At the r2SCAN level, Ca2Pd6GeB (R-3m) shows a plasma energy of 3.70 eV, an rms band velocity at the Fermi level of 4.95 ×10⁵ m/s, an interconnect figure of merit ρλ of 19.6 ×10⁻¹⁶ Ω m², a smallest principal plasma frequency of 3.19 eV, a max. plasma freq. of 4.55 eV and a ρ0λ along the best axis of 13.8 ×10⁻¹⁶ Ω m².
At the r2SCAN level, lanthanum osmium boride (LaOs2B2) (Fddd) shows an average net Bader charge per La atom of 1.60 e, an average net Bader charge per Os atom of -0.55 e and an average net Bader charge per B atom of -0.25 e.
At the r2SCAN level, Y7Mg2Co2 intermetallic (Imm2) shows a d ln M/d ln V of 1.65 and an incompressibility K of 43.7 GPa.
At the r2SCAN+rVV10 level, silver zirconium bromide (AgZrBr6) (C2/m) shows an electron mass 4° off the [101] direction of 1.1 mₑ, an electron effective mass along the b axis of 4.9 mₑ and an electron mass 5° off the [10−1] direction of 21 mₑ.
At the r2SCAN+rVV10 level, rubidium potassium indium bromide (RbK2InBr4) (P2/m) shows an energy above hull (E_hull) of 29 meV per atom, a cohesive energy of the solid of 3.05 eV per atom and a theoretical density of 3.42 g cm⁻³.
At the r2SCAN level, La2YAl2 (Immm) shows a hyperbolic spectral bandwidth Δ(ħω) of 0.00 eV and a mean imaginary part of the interband dielectric function from 800 to 2500 nm of 36.
According to r2SCAN, MgPd14In intermetallic (P4/mmm) has a magnesium electric field gradient (Vzz) of -0.20 ×10²¹ V/m², a (Vxx − Vyy)/Vzz at the Mg site of 0.00, a magnitude of CQ(Mg) of 0.974 MHz, a highest Mg NQR frequency of 0.292 MHz, an indium electric field gradient (Vzz) of -0.51 ×10²¹ V/m² and a (Vxx − Vyy)/Vzz at the In site of 0.00.
According to r2SCAN, Sc4SnAsSe2 (P2/m) has a Fermi-level density of states of 0.30 per eV per atom.